| Crystal | Space group | Theory | Result |
|---|---|---|---|
| Li<sub>2</sub>CdSn | Fm-3m, no. 225 | PBEsol with spin–orbit coupling | intraband plasma frequency Ω<sub>p</sub> 6.5 eV; rms Fermi velocity √⟨v_F²⟩ 1.01 ×10⁶ m/s; electron–phonon coupling-weighted log-average phonon energy ħω_log 7.6 meV; ħω̄_2 16 meV; λ⟨(ħω)²⟩ 170 meV²; median phonon energy weighted by α²F(ω)/ω 6.7 meV |
| ZrAuGa | P-6m2 | PBEsol with spin–orbit coupling | intraband plasma frequency Ω<sub>p</sub> 2.5 eV; rms Fermi velocity √⟨v_F²⟩ 0.33 ×10⁶ m/s; density of states at the Fermi level for both spins 0.37 per eV per atom; electron–phonon mass-enhancement parameter λ 0.29; electron–phonon transport coupling constant λ<sub>tr</sub> 0.28; energy below which phonons contribute 50% of the transport coupling constant λ<sub>tr</sub> 12 meV |
| SrSi6 | Cmcm | DFT (r2SCAN) | intraband plasma frequency Ω<sub>p</sub> 4.7 eV; rms Fermi velocity √⟨v_F²⟩ 0.79 ×10⁶ m/s; density of states at the Fermi level for both spins 0.26 per eV per atom; electron–phonon mass-enhancement parameter λ 0.47; electron–phonon transport coupling constant λ<sub>tr</sub> 0.47; energy below which phonons contribute 50% of the transport coupling constant λ<sub>tr</sub> 17 meV |
| Pr<sub>2</sub>InGe<sub>2</sub> | P4/mbm, no. 127 | DFT (r2SCAN) | plasma frequency along the a axis 3.0 eV; ħω_p,c 4.1 eV |
| NdCoAl4 | Pmma | DFT (r2SCAN) | intraband plasma frequency Ω<sub>p</sub> 2.0 eV; rms Fermi velocity √⟨v_F²⟩ 0.33 ×10⁶ m/s; electron–phonon coupling-weighted log-average phonon energy ħω_log 19 meV; ħω̄_2 24 meV; λ⟨(ħω)²⟩ 140 meV²; median phonon energy weighted by α²F(ω)/ω 23 meV |
| Nb<sub>4</sub>GaSnC<sub>2</sub> | P-6m2, no. 187 | DFT (r2SCAN) | intraband plasma frequency Ω<sub>p</sub> 4.8 eV; rms Fermi velocity √⟨v_F²⟩ 0.54 ×10⁶ m/s; electron–phonon coupling-weighted log-average phonon energy ħω_log 23 meV; ħω̄_2 34 meV; λ⟨(ħω)²⟩ 710 meV²; median phonon energy weighted by α²F(ω)/ω 22 meV |
| Hf<sub>2</sub>Ge | I4/mcm, no. 140 | DFT (r2SCAN) | plasma frequency along the a axis 2.9 eV; ħω_p,c 5.2 eV |
| CuRh<sub>2</sub>Se<sub>4</sub> | Fd-3m, no. 227 | DFT (r2SCAN) | intraband plasma frequency Ω<sub>p</sub> 2.0 eV; rms Fermi velocity √⟨v_F²⟩ 0.18 ×10⁶ m/s; electron–phonon coupling-weighted log-average phonon energy ħω_log 13 meV; ħω̄_2 17 meV; λ⟨(ħω)²⟩ 240 meV²; median phonon energy weighted by α²F(ω)/ω 12 meV |
| BaSrCuGeSi2 | Fmmm | DFT (r2SCAN) | intraband plasma frequency Ω<sub>p</sub> 1.6 eV; rms Fermi velocity √⟨v_F²⟩ 0.42 ×10⁶ m/s; electron–phonon coupling-weighted log-average phonon energy ħω_log 18 meV; ħω̄_2 22 meV; λ⟨(ħω)²⟩ 77 meV²; median phonon energy weighted by α²F(ω)/ω 22 meV |
| Hf<sub>3</sub>Cu<sub>4</sub>Ge<sub>2</sub> | P-62m, no. 189 | PBEsol with spin–orbit coupling | intraband plasma frequency Ω<sub>p</sub> 2.3 eV; rms Fermi velocity √⟨v_F²⟩ 0.28 ×10⁶ m/s; density of states at the Fermi level for both spins 0.39 per eV per atom; electron–phonon mass-enhancement parameter λ 0.30; electron–phonon transport coupling constant λ<sub>tr</sub> 0.32; energy below which phonons contribute 50% of the transport coupling constant λ<sub>tr</sub> 15 meV |
| Li<sub>3</sub>Al<sub>2</sub> | R-3m, no. 166 | DFT (r2SCAN) | intraband plasma frequency Ω<sub>p</sub> 5.3 eV; rms Fermi velocity √⟨v_F²⟩ 0.98 ×10⁶ m/s; density of states at the Fermi level for both spins 0.18 per eV per atom; electron–phonon mass-enhancement parameter λ 0.28; electron–phonon transport coupling constant λ<sub>tr</sub> 0.28; energy below which phonons contribute 50% of the transport coupling constant λ<sub>tr</sub> 26 meV |
| Ta3Sn | Pm-3n | PBEsol with spin–orbit coupling | intraband plasma frequency Ω<sub>p</sub> 3.6 eV; rms Fermi velocity √⟨v_F²⟩ 0.22 ×10⁶ m/s; electron–phonon coupling-weighted log-average phonon energy ħω_log 11 meV; ħω̄_2 14 meV; λ⟨(ħω)²⟩ 390 meV²; median phonon energy weighted by α²F(ω)/ω 11 meV |
| TiPt<sub>8</sub> | I4/mmm, no. 139 | DFT (r2SCAN) | intraband plasma frequency Ω<sub>p</sub> 6.0 eV; rms Fermi velocity √⟨v_F²⟩ 0.46 ×10⁶ m/s; electron–phonon coupling-weighted log-average phonon energy ħω_log 13 meV; ħω̄_2 14 meV; λ⟨(ħω)²⟩ 75 meV²; median phonon energy weighted by α²F(ω)/ω 13 meV |
| MnP-type MoAs | Pnma, no. 62 | DFT (r2SCAN) | intraband plasma frequency Ω<sub>p</sub> 3.1 eV; rms Fermi velocity √⟨v_F²⟩ 0.33 ×10⁶ m/s; density of states at the Fermi level for both spins 0.53 per eV per atom; electron–phonon mass-enhancement parameter λ 0.49; electron–phonon transport coupling constant λ<sub>tr</sub> 0.50; energy below which phonons contribute 50% of the transport coupling constant λ<sub>tr</sub> 17 meV |
| LaBiS | P4/nmm, no. 129 | DFT (r2SCAN) | plasma frequency along the a axis 6.3 eV; ħω_p,c 0.69 eV |
| Nb<sub>3</sub>S<sub>2</sub> | I4/mmm, no. 139 | DFT (r2SCAN) | plasma frequency along the a axis 5.0 eV; ħω_p,c 1.5 eV |
| Ca2NiPt2 | Immm | DFT (r2SCAN) | plasma frequency along the a axis 3.8 eV; ω<sub>p</sub> (E ∥ b) 3.8 eV; ħω_p,c 2.6 eV |
| Zr<sub>4</sub>GaC<sub>2</sub> | Cmcm, no. 63 | DFT (r2SCAN) | plasma frequency along the a axis 4.4 eV; ω<sub>p</sub> (E ∥ b) 3.0 eV; ħω_p,c 2.5 eV |
| Zr<sub>6</sub>RuTe<sub>2</sub> | P-62m, no. 189 | DFT (r2SCAN) | plasma frequency along the a axis 2.1 eV; ħω_p,c 5.3 eV |
| Mg3Ir | P63cm | PBEsol with spin–orbit coupling | intraband plasma frequency Ω<sub>p</sub> 4.1 eV; rms Fermi velocity √⟨v_F²⟩ 0.56 ×10⁶ m/s; density of states at the Fermi level for both spins 0.37 per eV per atom; electron–phonon mass-enhancement parameter λ 0.22; electron–phonon transport coupling constant λ<sub>tr</sub> 0.22; energy below which phonons contribute 50% of the transport coupling constant λ<sub>tr</sub> 12 meV |
| YZnSn | P6<sub>3</sub>/mmc, no. 194 | PBEsol with spin–orbit coupling | intraband plasma frequency Ω<sub>p</sub> 2.6 eV; rms Fermi velocity √⟨v_F²⟩ 0.58 ×10⁶ m/s; density of states at the Fermi level for both spins 0.17 per eV per atom; electron–phonon mass-enhancement parameter λ 0.13; electron–phonon transport coupling constant λ<sub>tr</sub> 0.13; energy below which phonons contribute 50% of the transport coupling constant λ<sub>tr</sub> 15 meV |
| SmPdZn | P-62m, no. 189 | DFT (r2SCAN) | plasma frequency along the a axis 3.3 eV; ħω_p,c 4.6 eV |
| FeSi-type RhSn | - | PBEsol with spin–orbit coupling | intraband plasma frequency Ω<sub>p</sub> 1.8 eV; rms Fermi velocity √⟨v_F²⟩ 0.29 ×10⁶ m/s; electron–phonon coupling-weighted log-average phonon energy ħω_log 15 meV; ħω̄_2 17 meV; λ⟨(ħω)²⟩ 38 meV²; median phonon energy weighted by α²F(ω)/ω 15 meV |
| Hf2Ag | I4/mmm | PBEsol with spin–orbit coupling | intraband plasma frequency Ω<sub>p</sub> 3.6 eV; rms Fermi velocity √⟨v_F²⟩ 0.48 ×10⁶ m/s; density of states at the Fermi level for both spins 0.42 per eV per atom; electron–phonon mass-enhancement parameter λ 0.22; electron–phonon transport coupling constant λ<sub>tr</sub> 0.23; energy below which phonons contribute 50% of the transport coupling constant λ<sub>tr</sub> 11 meV |